First-principles data

[DFT-r2SCAN] trigonal CoTi₆Se₂ in P31m: density of states N(E) averaged over approximately E_F ± 0.4 eV = 0.711 states/eV per atom